Calculated properties

## AgHfSi2 (space group P4/nmm)
BLYP results
electronic DOS in a window of about ±0.2 eV centered on the Fermi energy: 0.464 states/eV per atom

## ScNaS2O8 (space group C2/m)
r²SCAN results
volume: 13 Å³/atom

## Ni2Rh7 (space group P-31m)
PBEsol results
B0: 277 GPa

## Pb3CdSe4 (space group P4/mmm), P4mm order
GFN1-xTB (tight binding) results
relative energy vs. P4/mmm ordering: 0.033 meV/atom

## HfZrSeTe5 (space group Pm)
MACE-MPA-0 (machine-learned potential) results
remark: doubtful: it includes the strain energy of another functional's geometry
formation energy from the elements: -0.7 eV per atom

## Cu4PbSrO6 (space group C2/m), -3% uniaxial deformation along [100]
r²SCAN results
d_max from Sr to its first coordination shell: 2.660 Å
strain averaged over the two transverse directions: 1.065 %

## BiLa2Te (space group Cmme), (001) plane strained biaxially by +1.5%
HSE06 results
volume: 36 Å³/atom

## AlGaAu2Y (space group P4/nmm)
PBEsol results
reflectance at 589 nm: 50.42 %
589 nm refractive index: 2.401
extinction coefficient k at 589 nm: 2.794
extinction coefficient k at 193 nm: 1.911

## Se2Te (space group C2)
HSE06+D3 results
remark: doubtful: it relaxed to a cell whose proportions differ from the given one's by over 8%
B0: 13 GPa

## PtRhMo2 (space group Cmmm)
r²SCAN results
volume: 15 Å³/atom

## AgHf2N3 (space group P-3m1)
r²SCAN results
calculated direct gap Eg,dir: 2.395 eV

## Ru2BaSiP (space group I4mm)
r²SCAN results
electronic DOS in a window of about ±0.2 eV centered on the Fermi energy: 0.409 states/eV per atom
Hill-averaged shear modulus GH: 53.99 GPa
aggregate Young's modulus Y (VRH): 132.7 GPa
C11: 194.3 GPa
C12: 84.03 GPa
C13: 48.72 GPa

## Nb3CAs (space group Cmcm)
r²SCAN results
formation energy from the elements: -0.7 eV per atom

## Al2Zn3Se6 (space group R3)
MACE-MPA-0 (machine-learned potential) results
Hill-averaged shear modulus GH: 24.16 GPa
aggregate Young's modulus Y (VRH): 61.65 GPa
C11: 76.52 GPa
C12: 33.02 GPa
C13: 24.31 GPa
C33: 97.10 GPa

## RuMnV6 (space group P4/mmm)
MS-PBEl results
electronic DOS in a window of about ±0.2 eV centered on the Fermi energy: 0.814 states/eV per atom

## PtRhCr2 (space group Cmmm), in the V2RhPt lattice
PBEsol results
electronic DOS in a window of about ±0.2 eV centered on the Fermi energy: 1.189 states/eV per atom
⟨vF⟩: 3.059 10⁵ m/s
spin polarisation of the electronic states near the Fermi level: 34.80 %
Hill-averaged shear modulus GH: 145.9 GPa
aggregate Young's modulus Y (VRH): 356.3 GPa
largest single-site spin moment (m_max): 0.510 μB

## InMgPd8Pt2Ge2 (space group I4/mmm), (001) plane strained biaxially by +2.4%
SevenNet-l3i5 (machine-learned potential) results
E_strain: 6.234 meV/atom
average in-plane stress (σxx + σyy)/2 (tensile > 0): 2.397 GPa

## Nb8AlCo3Mo4 (space group Pm-3m)
LDA results
electronic DOS in a window of about ±0.4 eV centered on the Fermi energy: 0.872 states/eV per atom
spin polarisation of the electronic states near the Fermi level: 6.44 %
largest single-site spin moment (m_max): 0.648 μB

## KCsTeSe (space group P3m1), -1.2% uniaxial deformation along [11-20]
mTASK results
calculated direct gap Eg,dir: 2.279 eV

## Ni3Co3Mo4 (space group P3m1)
r²SCAN results
formation energy from the elements: 0.3 eV per atom

## PdFe2 (space group P-3m1), in the Fe2Ni lattice
HSE06 results
net magnetization: 2.2 μB per atom

## C2As2F12N2Te4 (space group P2_1/c)
r2SCAN0 results
calculated band gap: 3.0 eV

## AlCr2TaC2 (space group P6_3/mmc)
PBEsol results
volume: 11 Å³/atom

## AlGaHgSe3Te (space group P1)
PBEsol results
Hill-averaged shear modulus GH: 18.99 GPa
aggregate Young's modulus Y (VRH): 48.16 GPa
ν (Hill average): 0.268
longitudinal sound speed in the polycrystalline material: 3.211 km s⁻¹
aggregate shear-wave velocity VS: 1.807 km s⁻¹